CuCs2F8 (C2/m, no. 12) by HSE06 => calculated band-gap energy 2.09 eV
InTl2NaCl6 (P21/c, no. 14) by HSE06 => calculated band-gap energy 4.20 eV
IrTlNaF6 (P-31c, no. 163) by r2SCAN => calculated band-gap energy 0.43 eV
Ho2O6S (C2/c, no. 15) by GW (G0W0 from r²SCAN) (remark: 4f levels left out) => calculated band-gap energy 8.23 eV
6H-NiTlF3 by HSE06 => calculated band-gap energy 5.09 eV
La8Ge5S (I-4, no. 82) by r2SCAN => calculated band-gap energy 0.00 eV
OsCsC3O3Cl3 (P21/c, no. 14) by HSE06 => calculated band-gap energy 5.08 eV
PdCoF6 (R-3, no. 148) by HSE06 => calculated band-gap energy 2.17 eV
FeCu4Au5 (P4/mmm) by r2SCAN => calculated band-gap energy 0.00 eV
PaNa3Ge2Se6 (C2/m, no. 12) by HSE06 => calculated band-gap energy 2.00 eV
Sc2Se3 (R-3) by HSE06 => calculated band-gap energy 1.84 eV [experiment: Sc2Se3 (Fddd): band gap = 2.13 eV]
NpRb4O5 (I4, no. 79) by HSE06 => calculated band-gap energy 3.81 eV
MnCuRbSe2S (P21/m, no. 11) by r2SCAN => calculated band-gap energy 0.00 eV
TiK2RbBr6 (P1, no. 1) by HSE06 => calculated band-gap energy 2.72 eV
Pd2MnTe2 (Ibam, no. 72) by HSE06 => calculated band-gap energy 0.00 eV
C12H12BF2N3O (P-1) by HSE06 => calculated band-gap energy 3.37 eV
GaIr2LaCa (Imm2, no. 44) by r2SCAN => calculated band-gap energy 0.00 eV
ReP4 (Pbca, no. 61) by r2SCAN => calculated band-gap energy 0.92 eV
C15H16N2O6 (P21, no. 4) by r²SCAN+rVV10 => calculated band-gap energy 3.40 eV
Ti2ScS4 (C2/m, no. 12) by r2SCAN => calculated band-gap energy 0.00 eV
Ti5FeN6 (C2/m, no. 12) by HSE06 => calculated band-gap energy 0.00 eV
SnIn2S4 (Cmcm, no. 63) by HSE06 => calculated band-gap energy 0.66 eV
Fe8Ti4GeSi3 (R-3m, no. 166) by r2SCAN => calculated band-gap energy 0.71 eV
BeZn3Se4 (I-42m, no. 121) by HSE06 => calculated band-gap energy 2.98 eV